With r2SCAN ΔSCF on r2SCAN+rVV10 geometries, we obtain for a surface Pt atom (bonded to 12 Pt; 2.3 Å below the surface's top heavy atom; one of 16 alike) of bare Pt(111) a BE(Pt 4f7/2) relative to the Fermi edge with single-line experimental calibration of 71.01 eV, a ΔEB(Pt 4f7/2) relative to the substrate line of -0.05 eV, a ΔBE_initial(Pt 4f7/2) vs. substrate peak of 0.01 eV and a screening component of the substrate-referenced platinum 4f7/2 binding-energy shift of -0.06 eV. With HSE06//r2SCAN+rVV10, we obtain for the reaction H(surface) + HBr(g) → Br(surface) + H2(g) on mixed H/Br-terminated Si(110), made from the one-H-per-top-Si-atom surface by replacing 0.8 H per nm² with Br (1.25 nm² cell) (remark: r2SCAN+rVV10 missed its lab check on metals) a ΔEr averaged over coverage from 0 to this value of -0.65 eV.